According to r2SCAN, TiTaNbN3 (titanium tantalum niobium nitride) (Imm2) has a unit cell dimension a of 3.059 Å, a unit cell dimension b of 4.344 Å, a c of 9.343 Å, a volumetric mass density of 9.730 g/cm3, a mean nearest-neighbour distance of 2.138 Å and a smallest first-neighbour distance of titanium of 2.071 Å.